{"formula": "ZnSe", "sg": "F-43m, cubic", "case": "interstitial Cu at the Zn core of the 30° Shockley partial, Burgers vector 1/6⟨112⟩, line along ⟨110⟩, glide plane (111), core structure: glide set, unreconstructed, one defect per 16.0 Å of line", "xc": "r²SCAN", "remark": "this method missed its lab check in Si; includes the potential of a charged line, which depends on the cell", "segregation energy to the dislocation with E_F at VBM + 0.57 eV, sign chosen so that positive means attraction [eV]": -0.05, "segregation energy to the dislocation with E_F at VBM + 1.56 eV, sign chosen so that positive means attraction [eV]": 0.89}
{"formula": "HfSiO4", "sg": "I41/amd", "case": "La on Hf's site next to interstitial H, in its lowest form at each charge", "xc": "DD-r²SCAN", "remark": "not checked against measurements", "relaxation volume in charge state +1 with the Fermi level at the valence band maximum [Å^3]": 18.9, "relaxation volume for q = +1, E_F at the CBM [Å^3]": 22.8}
{"formula": "the aqueous cleavage of the Zr-N bond of ZrF3-NHZr(OH)3 (a cluster model of the oxidised surface of a nitride of Zr) by OH⁻", "case": "3 further explicit waters, etchant at 1 mol/L, hydrolysis", "xc": "LC-ωPBE-D3(BJ)/SMD//B3LYP-D4", "remark": "this method missed its lab check; includes the metal's uptake of water; the metal may hold too few waters; forms with a further bridge, which can be much lower, were left out", "ΔG(separated reactants → reactant complex) at 25 °C [kJ mol⁻¹]": -226.0}
{"formula": "Al(OH)2(H2O)-OSi(OH)3 (cluster model of aluminum silicate) undergoing acid hydrolysis of its Al-O bond by H3O⁺ in water", "case": "with 3 extra water molecules treated explicitly, 1 mol L⁻¹ etchant, via hydrolysis", "xc": "ωB97M-V/SMD//B3LYP-D4", "remark": "this method missed its lab check; includes the metal's uptake of water; the metal may hold too few waters; forms with a further bridge, which can be much lower, were left out", "electronic complexation energy (reactant complex minus separated reactants) [kJ mol⁻¹]": -106.3, "ΔE_el(separated reactants → product complex) [kJ mol⁻¹]": -84.3}
{"formula": "TiTaN2", "sg": "I4_1/amd, tetragonal", "case": "interstitial Pd (Pd_i) diffusion, chemically ordered alloy", "xc": "PBEsol on r²SCAN geometries", "remark": "not checked against measurements", "migration energy along [010] [eV]": 0.76, "migration energy for three-dimensional diffusion [eV]": 0.97, "transition-state solution energy of Pd, highest saddle, vs. elemental bulk Pd [eV]": 9.82}
{"formula": "InAlP2:C (P-4m2, [C] = 6.8×10²⁰ cm⁻³, 6.25% of Al sites)", "case": "ordered alloy, periodic neutral dopants, undoped r2SCAN lattice, site symmetry m, no SOC", "xc": "LAK on r²SCAN geometries", "remark": "not checked against measurements; another form is close in energy, and other methods may prefer it", "calculated E − E_VBM of the second-lowest minority-spin impurity band in the gap, band average [eV]": 2.17, "calculated minimum of the second-lowest minority-spin dopant-induced band in the gap relative to the valence band maximum [eV]": 1.97, "calculated top edge of the second-lowest spin-minority impurity band in the band gap relative to the valence band maximum [eV]": 2.31, "electron occupancy of the next-to-lowest minority-spin impurity band in the gap [%]": 0.0, "C share of the second-lowest minority-spin impurity band in the gap [%]": 14, "projected weight on the carbon dopant's neighbours of the second-lowest minority-spin impurity band in the band gap [%]": 26}
{"formula": "hexagonal La2O3", "sg": "P-3m1, trigonal", "case": "N-for-O substitution neighboring a Hf-for-La substitution, charge 0, on the O site with 4 La at 2.37 to 2.45 Å, atom: O with 1 Hf at 2.02 Å and 3 La at 2.47 to 2.65 Å, 2.0 Å from the defect", "xc": "HSE06 ΔSCF on r²SCAN geometries", "remark": "such values missed their lab check", "O 1s XPS chemical shift vs. the equivalent site in the defect-free crystal [eV]": 0.55, "O 1s core-level binding energy shift relative to the average over O sites in the perfect crystal [eV]": 0.68}
{"formula": "alpha-quartz SiO2", "sg": "P3221", "case": "Zr on Si's site next to Zr on Si's site, charge +1, spin 1/2, about C1 symmetry, nucleus: Zr with 6 O at 1.90 to 2.83 Å, part of the defect, 2.17 Å from the atom with the most spin", "xc": "PBEsol on HSE06 geometries", "e²qQ/h (⁹¹Zr) [MHz]": -61.0, "∫(ρ↑ − ρ↓) dV over the atom's Voronoi cell [electrons]": -0.018}
{"formula": "P on Si's site with added H near the interface of HfO2 on Si(001)", "case": "0.4 Å into the Si from interface 1, the upper (001) face of Si against HfO2", "xc": "HISS", "remark": "one site in one model; a metastable level in HSE06; the passivant doesn't stay bonded at the defect; includes a wider rearrangement of the stack; the same calculation in HSE06 missed its lab check", "+2/+1 CTL with respect to the VBM of Si [eV]": 1.41}
{"formula": "Ti2AlN", "sg": "P6_3/mmc, hexagonal", "case": "F trapped at a vacancy of Al, F in 3-fold Ti coordination", "xc": "r²SCAN", "remark": "not checked against measurements", "interstitial F–vacancy binding energy without zero-point correction (positive = attractive) [eV]": 2.05, "E_b of interstitial F to the vacancy (with ZPE, E_b > 0 for attraction) [eV]": 2.03}
{"formula": "β-Si3N4(0001) surface with 6.0 NH2/nm² and 6.0 NH/nm²", "case": "reaction N-Zr(NEtMe)3* + N2H4 → N-Zr(NEtMe)2(NHNH2)* + HNEtMe (co-reactant's ligand exchange; following N-H* + Zr(NEtMe)4 → N-Zr(NEtMe)3* + HNEtMe; the grafted Zr is bonded to one NH and one NH2 of the surface), 1.50 nm² surface cell", "xc": "rev-vdW-DF2//r²SCAN+rVV10", "remark": "not checked against measurements", "E(separated products) − E(separated reactants) [eV]": 0.28, "energy of the separated products relative to the separated reactants for the best site identified [eV]": -0.42, "ΔE_rxn from separated reactants to products still adsorbed on the surface [eV]": 0.17, "E_des of the gas-phase product [eV]": 0.11}
{"formula": "aqueous cleavage of the Ge-O bond of GeH2(GeH3)-OH (a cluster model of germanium) by water", "case": "associative route in pure H₂O, 3 explicit waters in addition to the reactants", "xc": "B3LYP-D4/C-PCM", "remark": "this method missed its lab check", "Gibbs free energy increase at 25 °C between the two points that define the ωB97M-V barrier [kJ mol⁻¹]": 92.9}
{"formula": "amorphous GaZnO_x (Ga/Zn = 2/1)", "case": "Zn atom (bonded to 4 O; 2.98 Å from the defect) at an O vacancy holding two H (charge +2; as one H on metal and a hydroxyl; the missing O was bonded to 2 Ga and 1 Zn; nearest metals Ga at 1.8 Å, Ga at 1.9 Å, Zn at 3.2 Å, Ga at 3.4 Å and Ga at 3.5 Å)", "xc": "LAK on r²SCAN geometries", "remark": "such values missed their lab check; a learned potential made the glass", "C_Q (e²qQ/h) of ⁶⁷Zn [MHz]": 22.2}
{"formula": "C-doped 2H-MoTe2 (P63/mmc) with 2.08% of Te sites substituted (5.4×10²⁰ cm⁻³)", "case": "bulk layered material, ordered neutral dopants, lattice constants fixed at pristine r2SCAN+rVV10 values, SOC neglected", "xc": "TASK on r²SCAN+rVV10 geometries", "remark": "not checked against measurements", "E_v(doped) − E_v(undoped) for the lowest sublevel of the split edge [eV]": -0.093, "spectral weight of the lowest VBM-derived level [%]": 85, "doping-induced shift of the second-lowest sublevel of the split valence band edge [eV]": 0.771, "weight of the second-lowest split VBM level in the spectral function [%]": 9}
{"formula": "monoclinic HfO2", "sg": "P21/c", "case": "F on O's site next to Lu on Hf's site, charge -1, spin 1/2, on the O site with 3 Hf at a mean 2.08 Å, about C1 symmetry, nucleus: Hf with 7 O at 2.05 to 2.24 Å, 3.38 Å from the atom with the most spin", "xc": "DD-PBE0 on HSE06 geometries", "∫(ρ↑ − ρ↓) dV over the atom's Voronoi cell [electrons]": 0.030}
{"formula": "a-GeS2", "case": "reaction S-S + CH3OH → S-OCH3 + H-S of one molecule with one S-S bond, at the bond with the lowest TS energy found", "xc": "r²SCAN+rVV10", "remark": "barely checked against measurements; a learned potential made the glass; probably about 0.2 eV too low, to judge by coupled cluster on molecules; a higher saddle may lie on the way", "ΔE‡ relative to the molecule's lowest minimum beside the bond [eV]": 2.34}
{"formula": "amorphous InGaO_x (In/Ga = 1/2)", "case": "Ga atom (bonded to 4 O; 3.85 Å from the defect) at an O vacancy holding one H (charge +1; as H on metal; the missing O was bonded to 3 In and 1 Ga; nearest metals Ga at 1.9 Å, In at 2.1 Å, In at 2.3 Å, In at 2.7 Å and In at 3.6 Å)", "xc": "r²SCAN", "remark": "not checked against measurements; a learned potential made the glass; without the cell's charged background, about 0.2 eV higher per unit of positive charge; with the core hole its sign may differ", "Ga 1s BE shift (initial state only) vs. mean Ga BE of the defect-free film [eV]": 0.02, "change in the atom's initial-state Ga 1s binding energy on introducing the defect [eV]": 0.11}
{"formula": "MoCl5(ads) → MoCl4(ads) + Cl(ads) on Mo(321) at a Cl precoverage of 7.2 nm⁻²", "case": "1.11 nm² surface supercell", "xc": "optB88-vdW//rev-vdW-DF2", "remark": "the same calculation in rev-vdW-DF2 missed its lab check on clean surfaces' barriers; the layer rearranges into a higher form than its reference, and a lower one may exist; the barrier may be too high, as the path starts above the reactants' lowest state; no saddle was found on the path", "forward barrier on the proposed reaction coordinate, measured from the adsorbed reactant [eV]": 0.32}
{"formula": "InF2(H2O)-NHIn(OH)2(H2O) in water", "case": "unreacted, with the bond to be attacked shown as a dash", "xc": "ωB97M-V/SMD//B3LYP-D4", "Wiberg bond index of the In–N bond to the leaving group": 0.51, "net atomic charge of the indium centre from intrinsic atomic orbitals [e]": 1.72, "IAO partial charge of the leaving nitrogen atom [e]": -1.01, "E_HOMO [eV]": -10.791, "orbital energy of the possibly diffuse LUMO [eV]": -0.163}
{"formula": "diamond(100)-(2×1) surface whose dimer atoms each carry one F", "case": "etch step (*C)2(*CF)CF + F(g) → (*C)(*CF)CF2 + *C• (F• breaking the C-C back bond), surface unit cell of 1.01 nm²", "xc": "HSE06-D3(BJ)//r²SCAN+rVV10 with a CCSD(T) cluster correction", "remark": "this method missed its lab check on barriers; semilocal DFT tends to lower or remove radicals' barriers", "intrinsic activation energy (relative to the adsorbed reactant) [eV]": 3.44, "apparent activation barrier relative to the separated reactants [eV]": 3.42, "activation energy of the reverse reaction [eV]": 1.32}
{"formula": "hydroxylated bixbyite In2O3(111), with 3.4 bridging OH per nm²", "case": "Sn atom (in C4H13N2OSn; bonded to O and 2 N, and to 2 O of the surface) of the adsorbed product of the step O-Sn(NMe2)3* + H2O → O-Sn(NMe2)2(OH)* + HNMe2 (earlier: Sn(NMe2)4 binds at O-H and loses NMe2 as HNMe2), coverage 0.56 per nm²", "xc": "PBEsol ΔSCF on r²SCAN+rVV10 geometries", "remark": "its lab check passed, but had no case like this; its calibration, in a metal, may not carry over; the product may have lower forms", "Sn 3d5/2 core-level binding energy (CLBE, from the surface's pre-adsorption vacuum level, aligned to one measured peak) [eV]": 490.25}
{"formula": "pseudomorphic Si0.5Ge0.5 on Si(001)", "case": "Ge atom (bonded to 2 Ge at 2.46 Å and 1 Si at 2.46 Å; 2.1 Å from the defect's centre; 4.7 Å into the Si0.5Ge0.5 from the interface) at a Si vacancy (charge -2; 3.5 Å into the Si0.5Ge0.5 from the interface) in a stack", "xc": "HSE06 ΔSCF", "remark": "atoms' shifts narrowly missed their lab check; one small model of the interface", "ΔBE (Ge 2p, same atom, with defect minus without) [eV]": -0.99}
{"formula": "amorphous GaZnO_x (Ga/Zn = 1/2)", "case": "O atom (bonded to 2 Ga and 1 Zn at 1.80 to 1.98 Å), quenched sample no. 3, free of defects", "xc": "r²SCAN with semicore states", "remark": "such values missed their lab check; a learned potential made the glass", "C_Q (e²qQ/h) of ¹⁷O [MHz]": 4.33}
{"formula": "Al in place of Si at the Σ3 (112)[1-10] symmetric tilt boundary of CaF2-structure CoSi2", "case": "solute swapped for a Si atom 1.0 Å from the plane of the boundary, one per 1.04 nm² of boundary area", "xc": "r²SCAN", "remark": "not checked against measurements", "impurity segregation energy with respect to a substitutional lattice site in bulk CoSi2 (negative if bound) [eV]": -0.23}